Simulation summary

| Formula | Space group | System | Method | Result |
|---|---|---|---|---|
| HfZrNi4Al2 | P-6m2 | - | PET-OMat-S (machine-learned potential) | lowest optical phonon frequency at Γ (imaginary shown as negative) 111.8 cm^-1 |
| Y<sub>3</sub>Cu<sub>3</sub>SiGe<sub>2</sub> | P-62m, #189 | - | hybrid DFT (HSE06) | lowest optical phonon frequency at Γ (imaginary shown as negative) 97.87 cm^-1 |
| TaW3Mo4 | Pmmm | +1.5% biaxial strain in the (100) plane, other dimensions held | PET-OMat-S (machine-learned potential) | lowest optical phonon frequency at Γ (imaginary shown as negative) 93.82 cm^-1 |
| MgZn2In2O6 | R3m | +1% biaxial strain in the (11-20) plane | DFT (PBEsol) | lowest optical phonon frequency at Γ (imaginary shown as negative) 54.07 cm^-1 |
| GaGe<sub>2</sub>Sb | I-42d, #122 | - | DFT (PBEsol) | lowest optical phonon frequency at Γ (imaginary shown as negative) 55.26 cm^-1; mean phonon thermal conductivity κ<sub>ph</sub> at a temperature of 300 K 17.17 W/m-K; basal-plane (⊥ c) lattice thermal conductivity at T = 300 K 17.26 W/m-K; c-axis κ<sub>lat</sub> at 300 K 16.98 W/m-K; directionally averaged lattice thermal conductivity at 300 K without isotope scattering 17.73 W/m-K |
| AlSeCl<sub>7</sub> | P1, #1 | - | MACE-MPA-0+D3(BJ) (machine-learned potential) | lowest optical phonon frequency at Γ (imaginary shown as negative) 23.46 cm^-1 |
| InSiTe3 | P-31m | +2.4% biaxial strain in the (0001) plane | MACE-MPA-0+D3(BJ) (machine-learned potential) | lowest optical phonon frequency at Γ (imaginary shown as negative) 30.91 cm^-1 |
| Ru<sub>2</sub>TiCN<sub>2</sub> | I4/mmm, #139 | - | PET-OMat-S (machine-learned potential) | lowest optical phonon frequency at Γ (imaginary shown as negative) -313.3 cm^-1 |